{"formula": "LiAlH4", "sg": "Pnma", "xc": "r²SCAN", "mean energy to give off all its H2 [eV per molecule]": 0.49, "mass that it can give off as H2 [%]": 10.62}
{"formula": "orthorhombic GaKH₄", "sg": "Pnma", "xc": "r²SCAN", "mean energy to give off all its H2 [eV per molecule]": 0.57, "mass that it can give off as H2 [%]": 3.57}